DFT results

## atomic I on Cl-precovered Ir(111) (7.8 Cl/nm²), 1.03 nm² of surface per periodic cell
rev-vdW-DF2 results
remark: the layer rearranges into a higher form than its reference, and a lower one may exist; the search may have missed a lower arrangement of the layer
minimum adsorbate–surface I–Ir distance: 2.69 Å